DFT results

crystal, space group, system, method, remark, result
PdZnF6, R-3, -, HISS, -, calculated electronic band gap 4.89 eV
Au4Cu5Zn, -, "(100) film, about 13 Å thick (on the ordered crystal's own axes), with Ag for the outermost Au", WC, -, DOS within ~0.2 eV of EF 0.281 states/eV per atom
ordered PtS0.5Se1.5, Pm, "two-dimensional (2D) nanosheet, 1L", rVV10, doubtful, ionization potential (IP) 6.01 eV
A15 Cr3Ir, -, "point defect W_Ir, 1 out of 8", r²SCAN-L, -, energy of substitution 0.75 eV
Pt3Al, P4/mbm, "Lu substituting for Pt (site 2 of 3), 1 in 24", r²SCAN+D3(BJ), -, DOS within ~0.4 eV of EF 0.412 states/eV per atom
Rb2AgNbS4(010), Fddd, 13.5 Å slab, hybrid DFT (HSE06), -, average nearest-neighbor distance ⟨dNN⟩ 2.580 angstrom; film thickness (nucleus to nucleus) 12.51 angstrom; shortest nearest-neighbor distance 2.264 angstrom
Ir7Ga, Fm-3m, "point defect Hg_Ga, 1 out of 4", hybrid DFT (HSE06), doubtful, DOS within ~0.4 eV of EF 0.519 states/eV per atom
CdHg2Zn2Se5(100), Imm2, 4.2 Å slab, DFT (PBEsol), -, specific surface energy 0.24 J m-2
Zr3Sn(111), Pm-3m, 15.3 Å slab, DFT (r2SCAN), -, DOS within ~0.2 eV of EF 1.071 states/eV per atom
RuIn2, P4/mmm, -, vdW-DF3-opt2, -, DOS within ~0.4 eV of EF 0.483 states/eV per atom
Mn3PtS8, R-3m, "point defect Pt_S^0 (next to 3 Mn), supercell size: 24 atoms", DFT (LDA), -, net spin magnetic moment per cell 18 μ_B; maximum local spin moment 3.028 μ_B
ordered In0.25Al0.75P(010), Cm, 7.9 Å slab, hybrid DFT (HSE06), -, specific surface energy 0.78 J m-2
YPt2Pd3(0001), R-3m, 14.0 Å slab, DFT (r2SCAN), -, work function φ 4.20 eV
Cu2Sb3, R-3c, -, DFT (PBEsol), without LO-TO splitting, highest Γ-point phonon frequency 194 cm^-1
CaRh3Sn2, P6mm, -, DFT (r2SCAN), -, DOS within ~0.4 eV of EF 0.470 states/eV per atom
In4GaPSb4, Cm, -, DFT (r2SCAN), -, enthalpy of formation -0.25 eV/atom
Cs2NaFeBr6, I4/mmm, "point defect Rb_Cs, 1 out of 6", DFT (r2SCAN), not the ground state, energy of substitution 0.26 eV
Ba2IrO4, I4/mmm, "point defect Si_O (next to 1 Ir), 1 out of 20", DFT (PBEsol), -, energy of substitution 6.30 eV
Ba2Ag2CoO2Se2(100), I4/mmm, 6.0 Å slab, DFT (r2SCAN), -, specific surface energy 0.89 J m-2
Y2Ag2SeSTe2, Cm, -, hybrid DFT (HSE06), -, density 5.949 g/cc; average nearest-neighbor distance ⟨dNN⟩ 2.807 angstrom; average distance d_avg from Se to the 7 nearest atoms 3.033 angstrom; average distance d_avg from S to the 7 nearest atoms 3.034 angstrom
Cu2Ni4Pd, Cm, -, EAM (force field), -, shear sound speed (polycrystalline) 2.547 km/s; elastic-constant Debye temperature TD 372.8 K
WMo2S5Te, P3m1, "Se substituting for Te, 1 in 7", hybrid DFT (HSE06), doubtful: it includes the strain energy of another functional's geometry, energy of substitution -1.12 eV
La2ScIr4Sb3, C222, "point defect Pd_Ir (site 1 of 3), 1 out of 12", r²SCAN+rVV10, -, DOS within ~0.4 eV of EF 0.598 states/eV per atom
InTaOBr4, C2, "two-dimensional (2D) nanosheet, 2 monolayers", HSEsol+SOC, -, ionization potential (IP) 6.57 eV
Ti2RuAu(110), P4/mmm, 4.3 Å slab, r²SCAN+SOC, -, work function φ 4.22 eV
InAl2P2As, -, "thin (100)-oriented layer, thickness t ≈ 8 Å (ordered-cell indices), Sb substitution at the outermost As sites", DFT (PBEsol), -, calculated electronic band gap 0.61 eV
Pt3In(0001), P63/mmc, 11.5 Å slab, DFT (PBEsol), -, DOS within ~0.2 eV of EF 0.915 states/eV per atom
Au5In3, Cmcm, "neutral H interstitial, 32-atom cell, Au-rich", vdW-DF-cx, doubtful: it includes the strain energy of another functional's geometry, energy of formation 0.44 eV
ordered Sn0.3Si0.7, Imm2, "point defect Vac_Sn^0 (site 2 of 3), supercell size: 30 atoms", DFT (r2SCAN), -, DOS within ~0.4 eV of EF 0.120 states/eV per atom
Rb2GeCl4Br2, I4/mmm, "point defect Te_Cl, 1 out of 16", vdW-DF2, -, net spin magnetic moment per cell 1.001 μ_B; maximum local spin moment 0.388 μ_B
HfAs(001), Cmcm, 4.4 Å slab, hybrid DFT (HSE06), doubtful, calculated electronic band gap 0.33 eV
orthorhombic SrZrO3, Pnma, -, rSCAN, -, photon energy at which the absorption coefficient reaches 10 μm⁻¹ 4.767 eV; reflectance R at λ = 589 nm 12.78 %; real part of the complex refractive index at 589 nm 2.113; extinction coefficient at 589 nm 0.000; real part of the complex refractive index at 193 nm 2.445; extinction coefficient at 193 nm 1.057